Computed values

We ran HISS on tungsten on the hafnium site near the interface of a-HfO2 on a-SiO2 (0.3 Å into the amorphous HfO2 from interface 2, at a site bonded to 7 O) (remark: one site in one model; the same calculation in HSE06 missed its lab check) and found that its transition level above valence band of amorphous HfO2 (0/-1) is 4.66 eV.
When V_O defect in the interface region of a-HfO2 on a-Al2O3 (0.9 Å into the amorphous Al2O3 from interface 1, at a site bonded to 2 Al + 1 Hf) is calculated with DFT-HSE06 (remark: one site in one model; a metastable level; this method missed its lab check), the transition level above valence band of amorphous HfO2 (+1/0) is 3.37 eV, the transition level below conduction band of amorphous HfO2 (+1/0) is 2.19 eV, the transition level above valence band of amorphous Al2O3 (+1/0) is 3.48 eV and the transition level below conduction band of amorphous Al2O3 (+1/0) is 1.95 eV.